Computed values

compound  space group  theory  polycrystalline longitudinal sound velocity [km/s]  speed of sound (shear waves, polycrystal) [km/s]  Debye temperature from elastic wave velocities [K]  experiment
Sc6Ga2O  Fm-3m, No. 225  SevenNet-0 (machine-learned potential)  5.980  2.594  330.4  -
Sc3ZnO  Pm-3m, No. 221  SevenNet-l3i5 (machine-learned potential)  5.638  2.944  382.5  -
Ca3LaPt2Si2  Pm  r2SCAN meta-GGA  3.878  1.939  222.2  -
IrBiS  P213, No. 198  r2SCAN meta-GGA  4.500  2.595  317.5  -
Na3Ag2AuC6  C2/m, No. 12  HSEsol  4.171  2.281  288.0  -
FePt2Ni8  C2/m, No. 12  GGA-PBEsol  5.504  2.857  422.9  -
Y4In3GaAl8  I4/mmm  GGA-PBEsol  5.321  3.225  391.1  -
InAl2Ga3PAs5  Cm, No. 8  GFN1-xTB (tight binding)  4.439  2.375  277.1  -
cubic SrTiO3  Pm-3m  DFT-LDA  8.333  4.854  709.6  longitudinal speed of sound = 8.029 km/s (perovskite, 298 K, Hill average of single-crystal elastic constants, ultrasonic pulse), transverse speed of sound = 4.77 km/s (perovskite, isotropic aggregate value), Debye temperature = 689.6 K (perovskite, cubic, 298 K, from elastic constants, Hill average of single-crystal constants, ultrasonic pulse)
La3Al2Ga2  Immm, No. 71  HSE06 hybrid DFT  4.376  2.592  283.7  -
Hf2Zr2Pt3Au  I4mm, No. 107  GGA-PBEsol  3.969  2.041  257.5  -
HfZrMoSi2  Cmmm, No. 65  GGA-PBEsol  6.303  3.725  482.4  -
Ti2Pt6CuAg3  Cm, No. 8  GGA-PBEsol  4.551  2.285  309.6  -
MgZnGaPN4  Pc, No. 7  GGA-PBEsol  7.990  4.439  666.3  -
Mn3Ge  Pm-3n, No. 223  PET-OMat-S (machine-learned potential)  5.689  3.199  466.6  -
Ti2V4MoWSi4  Cm, No. 8  GGA-PBEsol  6.216  2.910  407.8  -